First-principles data

w-AlN, N vacancy defect (Vac_{N}), charge -2, spin 1/2, about Cs symmetry, nucleus: Al with 3 N at 2.02 to 2.04 Å, with the most spin by PBEsol on HSE06 geometries (remark: the isotropic part lacks core polarization) -> isotropic ²⁷Al hyperfine coupling a 7.74 MHz, axial ²⁷Al hyperfine coupling b (A∥ = a + 2b) -10.3 MHz
α-Al2O3, C replacing Al (C_{Al}), charge +3, spin 1, about C1 symmetry, nucleus: Al with 6 O at 1.84 to 2.03 Å, 2.0 Å from the atom with the most spin by r2SCAN on HSE06 geometries (remark: the isotropic part lacks core polarization) -> isotropic ²⁷Al hyperfine coupling a -10.5 MHz, axial ²⁷Al hyperfine coupling b (A∥ = a + 2b) -0.29 MHz